DFT results

[PBEsol] rutile germania: harmonic average of the effective mass of holes over crystal directions = 1.274 m0
[PBEsol] rhombohedral Li2NbBiO6 in R3, -1.5% biaxial strain in the (0001) plane (remark: doubtful): harmonic average of the effective mass of holes over crystal directions = 1.851 m0
[PBE] rhombohedral Na2BiNbO6 in R-3, at 2 GPa: harmonic average of the effective mass of holes over crystal directions = 3.812 m0
[SCAN] monoclinic SnGe2Si3N8 in Pm, at 10 GPa (remark: doubtful): harmonic average of the effective mass of holes over crystal directions = 2.338 m0
[optB88-vdW] arsenopyrite iron sulfarsenide, -3% biaxial strain in the (100) plane (remark: doubtful): harmonic average of the effective mass of holes over crystal directions = 1.257 m0
[vdW-DF-C09] WMo3Se2Te6 in P3m1: harmonic average of the effective mass of holes over crystal directions = 1.512 m0
[PBE] tetragonal MgCd2ZnTe4 in I-4: harmonic average of the effective mass of holes over crystal directions = 0.223 m0
[PBEsol] tetragonal Ba3HfSn2O9 in P4/mmm: harmonic average of the effective mass of holes over crystal directions = 1.794 m0